First-principles data

Q: What does r²SCAN give for NdPtSe3 in Cmcm, no. 63?
A: The E_f is -1.21 eV/atom.

Q: What does r²SCAN give for Li4O(O2) in P-6m2, no. 187?
A: The high-frequency dielectric constant is 3.11, the min. optical phonon freq. is 140 cm⁻¹, the frequency of the highest optical mode at the Γ point (LO–TO splitting included) is 795 cm⁻¹ and the inverse effective dielectric constant (1/ε_∞ − 1/ε_0) is 0.278.

Q: What does r²SCAN give for MgBe2Ta6O11 in P-3m1, no. 164?
A: The E_f is -2.58 eV/atom.

Task: estimate the r²SCAN result for Si4P4SeS in Cm, no. 8.
Answer: E_f -0.29 eV/atom

Q: What does r²SCAN give for hafnium titanate (HfTiO4) in I41/amd, no. 141?
A: The cell volume per atom is 12.1 Å³ per atom.

Q: What does linear response in r2SCAN give for beta-tantalum metal in P42/mnm, no. 136?
A: The e-ph coupling parameter λ from the r²SCAN meta-GGA is 0.65.
Measurements on Ta (Im-3m) find an electron–phonon coupling constant of 0.65.

Q: What does HSE give for BaGaP2N5 in P212121?
A: The calculated smallest direct band-gap energy E_g,dir is 4.98 eV.

Task: estimate the r2SCAN+rVV10 result for InGaAs2 in I-42d, no. 122.
Answer: modulus of rigidity 37 GPa and modulus of elasticity 93 GPa

Q: What does DD-r2SCANH with spin-orbit coupling give for Be2GeS4 in Pmn21, no. 31?
A: The smallest vertical gap relative to the band gap E_g, both from DD-r2SCANH is 0.24 eV.

Task: estimate the r²SCAN result for the (0001) surface of SnTa2O6 in P-31m.
Answer: γ_surf 0.07 J m⁻²

Task: estimate the r²SCAN result for Co2GaAs in Pmm2, no. 25.
Answer: cell volume per atom 13.6 Å³ per atom

Q: What does the Boltzmann equation for a metal (on r2SCAN's electron-phonon coupling, with PBEsol's spin-orbit correction) give for Ir4ZnAl3 in Im-3m, no. 229 (spin-orbit: if heavy)?
A: The phonon-limited electrical resistivity at 300 K (r2SCAN, including any spin-orbit correction) is 2.82 μΩ·cm, the phonon-limited resistivity at 300 K along the most conductive direction (r2SCAN, with any spin-orbit correction) is 2.82 μΩ·cm, the r2SCAN electrical resistivity anisotropy ratio (max/min, including any SOC correction) is 1.00, the electron λ_mfp (300 K, r2SCAN, any SOC correction applied) is 64.7 nm, the electron mean free time in the Drude model at 300 K is 60.6 fs and the 300 K resistivity of 8-nm-wide square nanowires from r2SCAN, corrected for spin-orbit interaction where applicable is 24.7 μΩ·cm.

Task: estimate the r²SCAN result for a (10-12) slab of Sr2CaTi3Pd6Sb6 in P3m1, no. 156.
Answer: γ_surf 1.05 J m⁻²

Q: What does isotropic Eliashberg theory in r2SCAN give for YB2C2 in Pbam, no. 55 (spin-orbit: if heavy)?
A: The isotropic Eliashberg T_c (r2SCAN, SOC-corrected where applicable) is 0.2 K.

Task: estimate the HSE result for Ba4ZnGa12Sn4P6 in I-43m.
Answer: calculated smallest direct band-gap energy E_g,dir 1.09 eV

Q: What does r2SCAN+rVV10 give for Lu2PSe in P63/mmc, no. 194?
A: The E_f is -1.93 eV/atom.

Q: What does HSE give for LuAu3O6 in C2/m, no. 12?
A: The calculated E_g is 2.68 eV.

Task: estimate the r²SCAN result for a (111) slab of In3SnO6 in Ibca, no. 73.
Answer: E_vac − E_F 4.06 eV

Task: estimate the HSE result for GaAl4P5 in Cmc21.
Answer: calculated smallest direct band-gap energy E_g,dir 2.88 eV

Q: What does r²SCAN give for DyGa3 in R-3m?
A: The E_f is -0.58 eV/atom.

Task: estimate the HSE result for NbSb3O7 in P-1.
Answer: magnetic moment 0.00 μB per atom

Task: estimate the r²SCAN result for CsAuSi2Cl6 in Pa-3, no. 205.
Answer: E_f -1.33 eV/atom

Q: What does r2SCAN+U give for Pb2MoO4 in P21/c, no. 14?
A: The E_f is -1.63 eV/atom.

Q: What does r2SCAN+rVV10 give for BiInSe2 in P63/mmc, no. 194?
A: The cell volume per atom is 28.4 Å³ per atom.

Q: What does r2SCAN+rVV10 give for a (001) slab of CsDyBi2Se5 in Pnma, no. 62?
A: The γ_surf is 0.35 J m⁻².

Task: estimate the DFT-LDA result for Lu4NiN3 in P4mm, no. 99.
Answer: modulus of rigidity 106 GPa and modulus of elasticity 262 GPa

Task: estimate the r²SCAN result for dizirconium carbide (Zr2C) in R-3m, no. 166.
Answer: magnetic moment 0.00 μB per atom

Q: What does HSE give for barium pyrocarbonate (BaC2O5) in Pna21, no. 33?
A: The ε(0) is 7.8.

Task: estimate the G₀W₀@PBEsol result for Fe3Ga2 in R-3m, no. 166.
Answer: τ_e at 2 eV (G₀W₀, PBEsol starting point) 3.4 fs, inelastic mean free path λ for electrons at 2 eV from one-shot GW with a PBEsol starting point 1.3 nm, inelastic mean free path λ for electrons at 5 eV from one-shot GW with a PBEsol starting point 1.0 nm, τ_h at 2 eV (G₀W₀, PBEsol starting point) 2.7 fs, hole inelastic mean free path at 2 eV (G0W0 on top of PBEsol) 0.3 nm and majority-to-minority electron IMFP ratio λ↑/λ↓ at 2 eV from G₀W₀ with a PBEsol starting point 7.4

Task: estimate the r²SCAN result for a (0001) slab of D88 pentatitanium trisilicide.
Answer: γ_surf 2.15 J m⁻²

Task: estimate the r2SCANh result for YHS in P63/mmc, no. 194.
Answer: magnetic moment 0.00 μB per atom

Task: estimate the r2SCAN+rVV10 result for Mg3Cd5Se16 in R-3, no. 148.
Answer: density 5.57 g/cm3, E_compound − E_competing phases 13 meV/atom and cohesive energy E_c 2.97 eV/atom